Calculated properties

Q: What does r2SCAN give for NaVSe2 in R-3m?
A: The electronic density of states at the Fermi level N(E_F) is 0.15 per eV per atom.